First-principles data

Compound	Symmetry	Method	Average QTAIM charge of Eu [e]	Average QTAIM charge of B [e]	Average QTAIM charge of O [e]
Eu3(BO3)2	C2/c	DFT-r2SCAN	1.59	2.40	-1.60